DFT results

An H atom (of a hydroxyl; nearest O at 0.964 and 2.30 Å; its O has Ga at 1.97 Å (which has 5 O), Ga at 2.09 Å (5 O), Ga at 2.25 Å (5 O)) at interstitial H (charge -1; as a hydroxyl; nearest metals Ga at 2.6 Å, Ga at 2.6 Å, Ga at 2.8 Å, Ga at 2.8 Å and In at 3.0 Å) in In-Ga-O in the amorphous phase (In:Ga at. ratio 1:5) was studied in r2SCAN (remark: such values missed their lab check, which had only other elements; a learned potential made the glass; the structure isn't a minimum in HSE06; metals trap two of the electrons, and in HSE06 such forms are almost never as stable as charge +1; includes a lasting rearrangement of the glass), where its ²H quadrupole coupling constant C_Q equals 0.299 MHz and its quadrupolar asymmetry parameter η$_{Q}$ equals 0.03.
Within HSE06 on r2SCAN geometries, an O atom (bonded to 4 In at 2.13 to 2.32 Å) (the lower in coupling of 2 such) in In-Ga-O in the amorphous phase (In:Ga at. ratio 2:1) (no defects, quench #3) (remark: such values missed their lab check; a learned potential made the glass) is found to have a ¹⁷O C_Q of 2.20 MHz.
Within LDA, an antiparallel bilayer of CdI2-type ZnBr2 sliding from AbC AcB to AbC BaC stacking (sites lettered from the bottom, anions in capitals) (remark: not checked against measurements) is found to have a 2D elastic coefficient C11 for an individual layer of 46.5 N/m and a 2D elastic coefficient C12 for an individual layer of 16.4 N/m.
The band of the antisymmetric Al-N stretch of NH bonded to three Al (9 modes per cell) on AlN(10-10) with 1 ML OH atop surface Al and 1 ML H atop surface N (one per site) (0.9 nm² surface cell) was studied in r2SCAN+rVV10, where its harmonic frequency ω of the band's lowest-frequency mode equals 649 cm-1 and its harmonic vibrational frequency of the band's highest mode equals 687 cm-1.
N-on-O substitution close to the Al$_{2}$O$_{3}$/GaN(0001) heterointerface (depth 0.8 Å in the amorphous Al$_{2}$O$_{3}$ from interface 1 (Ga-polar (0001) GaN/a-Al$_{2}$O$_{3}$), site with 2 Al and 1 Ga neighbours) was studied in r2SCAN (remark: one site in one model; the same calculation in HSE06 missed its lab check), where its disproportionation energy U_eff for 2 D^q → D^(q+1) + D^(q−1), q = 0 equals 0.55 eV.
Al$_{\mathrm{Zr}}$–Al$_{\mathrm{Zr}}$ in monoclinic zirconia (space group P2$_{1}$/c) (ground-state structure at each charge state q) was studied in HSE06 (remark: not checked against measurements), where its relaxation volume in charge state -2 with the Fermi level at the valence band maximum equals -6.9 Å³, its relaxation volume (charge state -2, electron reservoir at the CBM) equals -5.8 Å³, its strain derivative of the defect formation energy, dE_f/dε, for biaxial tension in the (001) plane, q = -2, E$_{F}$ at the VBM equals 211 meV/% and its first derivative of the defect formation energy with respect to tensile strain, [100] uniaxial stress, q = -2, Fermi level pinned at the top of the valence band equals -12 meV/%.
RhCl(CO)$_{2}$ on Al/Rh-terminated RhAl(110) in the presence of preadsorbed CH$_{3}$CH(CH$_{2}$)CH$_{3}$ (3.0 × 10¹⁴ cm⁻²) (supercell area of 1.01 nm²) was studied in rev-vdW-DF2, where its nearest surface Al distance from adsorbate Rh equals 2.41 Å, its nearest-neighbor distance from adsorbate Rh to surface Rh equals 2.76 Å, its nearest surface Rh distance from adsorbate C equals 1.96 Å, its nearest surface Al distance from adsorbate Cl equals 2.44 Å, its nearest surface Rh distance from adsorbate Cl equals 2.69 Å and its length of the longest Rh-C bond within the adsorbed species equals 2.01 Å.
Within HSE06 on r2SCAN geometries, an O atom (neighbours Ga at 1.86 Å (which has 4 O), Zn at 1.92 Å (4 O), Zn at 2.05 Å (5 O); 2.64 Å from the defect) at an O vacancy with one H 2.7 Å away (charge -1; as H on metal; the missing O was bonded to 1 In, 1 Ga and 1 Zn; the metals nearest to the vacant site are Zn at 1.8 Å, In at 1.8 Å, In at 2.8 Å, In at 2.9 Å and Ga at 3.1 Å) in amorphous In-Ga-Zn-O (In:Ga:Zn = 4:2:3) (remark: such values missed their lab check; a learned potential made the glass; metals trap two of the electrons, and in HSE06 such forms are almost never as stable as charge +1; the sign means little, as η is near 1) is found to have a ¹⁷O C_Q of 5.50 MHz and a quadrupolar asymmetry parameter η$_{Q}$ of 0.91.